Calculated properties

| Compound | Space group | Case | Functional | Remark | Result |
|---|---|---|---|---|---|
| polar orthorhombic (Pca21) Hf0.5Zr0.5O2 with Ga on 6.25% of the cation sites and compensating vacancies on 1.56% of the O sites | - | (001) film at +2% biaxial strain, one quasi-random Hf15Zr15Ga2O63 cell, single domain, axis 1 the long one and 3 along the polarization as counted from fluorite | r²SCAN+rVV10 | not checked against measurements | C44 74 GPa; C55 47 GPa; C66 83 GPa |
| gas-phase reaction Mo((CH3)3CN)2(N(CH3)2)2 → Mo((CH3)3CN)2(N(CH3)2) + N(CH3)2 | - | - | r²SCAN-D4//PBE0-D3(BJ) | not checked against measurements | ΔH_298K of reaction 297.8 kJ mol⁻¹ |
| Si0.5Ge0.5(100)(2×1)-H with all dimer atoms singly H-terminated | - | reaction Si-H* + WF6 → Si-WF5* + HF (ligand exchange on a hydrogen-ended surface), 1.22 nm² surface cell | HSE06-D3(BJ)//r²SCAN+rVV10 | not checked against measurements; a higher saddle may lie on the way; one random arrangement of the alloy | activation energy from the adsorbed state 1.79 eV; ΔE‡ measured from the infinitely separated reactants 1.38 eV; reverse activation energy from the adsorbed products 0.85 eV; overall energy barrier including desorption (largest rise from any state to a later one) 1.79 eV |
| thermal ALD of RuSi on Ru/Si-terminated CsCl-type RuSi(110) from Ru(tmm)(CO)3, then SiHCl3, then H2 | - | doses: 10 Pa for 2 s then 100 Pa for 10 s then 100 Pa for 10 s, with 5 s purges, tmm: trimethylenemethane | a mean-field microkinetic model on r²SCAN+rVV10//rev-vdW-DF2 (worse than guessing on published processes) | this model missed its lab check; the model has no sink for the precursor's carbon, so any that stays limits growth; some by-products' volatility is assumed; a dose's limit may be the assumed depth at some temperatures | ALD window start temperature (temperature scan 50 to 400 °C) 400 °C |
| clean W(110) surface after addition of 10.6 Cl/nm² | - | recoil ejection of Cl from the surface, single trajectory, topmost Cl bonded to 1 surface W atom and given 3.765 eV of kinetic energy along the outward normal, 0.85 nm² supercell, T = 0 K | r²SCAN molecular dynamics | the fragment may still share charge with the slab where its flight was stopped | normal kinetic energy of the Cl atom at 13.37 fs 3.04 eV; normal kinetic energy of the Cl atom at 25.01 fs 2.34 eV; normal kinetic energy of the Cl atom at 41.28 fs 1.65 eV; normal kinetic energy of the Cl atom at 57.19 fs 1.24 eV; normal kinetic energy of the Cl atom at 79.39 fs 0.92 eV; normal kinetic energy of the Cl atom at 104.7 fs 0.74 eV |
| chlorine-functionalized SiO2(101) in the α-cristobalite phase with 4.9 Cl per nm² | - | reaction Ru(tmm)(CO)3 → Ru(tmm)(CO)2* + CO (Ru(tmm)(CO)3 = tricarbonyl(trimethylenemethane)ruthenium), 1.63 nm² surface unit cell, gas-phase pressure of 10 Pa | transition-state theory on r²SCAN+rVV10 | this method missed its lab check on sticking probabilities | activation energy of the reaction from the adsorbed state, from the local Arrhenius slope at 250 °C 1.85 eV; log₁₀ of the Arrhenius prefactor for the surface reaction starting from the adsorbed state, in s⁻¹, at 250 °C 14.3; log10 of the rate constant from the adsorbed state in s⁻¹ at 250 °C -3.6; decadic logarithm of the reverse reaction rate constant, k in s⁻¹, at 250 °C 10.3; log10 γ (γ = reaction probability per collision) at 250 °C -17.2 |
| gaseous PClBr2 | - | name: dibromochlorophosphine | PBE0-D3(BJ)//ωB97X-D3(BJ) | not checked against measurements | adiabatic ionization energy 9.31 eV; vertical EA 0.26 eV; electron affinity E(optimized neutral) − E(optimized anion) 1.71 eV; vertical detachment energy (VDE) of the anion 3.67 eV |
| second intermediate in the aqueous cleavage of the Si-Si bond of Si(OH)2F-SiH3 (a cluster model of silicon) by OH⁻ | - | 3 further explicit waters, etchant at 1 mol/L, associative path; at this point: with the bond broken and a new group on the center | ωB97M-V/SMD//B3LYP-D4 | - | central Si atomic charge (IAO) 1.98 e; IAO charge on the leaving Si -0.23 e |
| interstitial metal atom, Mo, in a-SiN:H with hydrogen concentration of 20 at.% | - | charge state +1, averaged over cells | r²SCAN | not checked against measurements; the glass is a bond-switching model; a lower path may be missing; an electronic state is unsure; a saddle is unconfirmed | barrier for 10 Å migration out of its deepest site 2.93 eV |
| gaseous GaMe(PH3)⁺ | - | doublet, cation of: methyl(phosphine)gallium | ωB97X-D3(BJ) | - | internuclear separation R(Ga–C) 1.974 Å; internuclear separation R(Ga–P) 2.538 Å; C–Ga–P valence angle 112 deg |
| AlN in the wurtzite structure with 12.5% Mg and 12.5% Zr cation substitution in the form of all-dopant cation columns along the c direction | - | relaxed lattice, Al36Mg6Zr6N48 simulation cell | HSE06 | this method missed its lab check | computed band gap (counting any defect levels) 4.46 eV |
| Si(100)-(2×1)-H phase with all dimers doubly occupied as H–Si–Si–H | - | band of the antisymmetric C-H stretch of CH3 bonded to Si (6 modes per cell) at the reacting site after the step Si-H* + SiMe3(NMe2) → Si-SiMe3* + HNMe2, cell area 1.2 nm² | r²SCAN+rVV10 | the product may have lower forms | harmonic freq. (intensity-weighted avg.) 3096 cm⁻¹; ν_anh (Morse estimate) 2967 cm⁻¹; harmonic wavenumber after deuteration (H → D) 2290 cm⁻¹ |
| reaction SiCl2OC(CH3)(CHC(CH3)(O))* → acac* + SiCl2* on Ni/Si-terminated NiSi(010) (axes b < a < c) | - | acac: acetylacetonate | r²SCAN+rVV10//rev-vdW-DF2 | not checked against measurements | ΔE_rxn (species adsorbed separately) -0.96 eV |
| RP-phase Ca3Zr2O7 | - | cell and ions fully relaxed at 0 GPa, Cmc2₁, Ruddlesden-Popper prototype axes ordered a ≤ b | LDA | the same calculation in r2SCAN+rVV10 missed its lab check | soft phonon frequency for polarization along a 193 cm⁻¹; polar soft-mode frequency ωSM along b 193 cm⁻¹; ω_soft (E ∥ c) 94 cm⁻¹; fractional soft-mode contribution to ε_ion along a 0.11; fractional soft-mode contribution to ε_ion along b 0.11; proportion of the ionic dielectric response along c arising from the soft phonon 0.20 |
| wurtzite GaN | P63mc | interstitial H next to interstitial N, charge 0, C1 symmetry, local vibrational mode: the 7th highest of 8, in a phonon gap | r²SCAN | its lab check passed, but had no case like this | Δω_harm (H→D at the defect) -9.3 cm⁻¹; harmonic H/D frequency ratio with the defect's H replaced by D 1.020; change in harmonic vibrational frequency on ¹⁵N labelling of the ¹⁴N atom of the defect -3.7 cm⁻¹; harmonic ¹⁴N → ¹⁵N isotope shift for an N atom 1.02 Å from the defect H atom -6.7 cm⁻¹ |
| bare Cu(111) slab | - | reaction Ru(chd)(CO)3 → RuC8H7O2* + H* + CO* (in which further bonds part too; Ru(chd)(CO)3 = tricarbonyl(1,3-cyclohexadiene)ruthenium), 0.88 nm² supercell | r²SCAN+rVV10 | not checked against measurements; other bonds change too | reaction energy before product desorption, relative to the separated reactants -1.48 eV |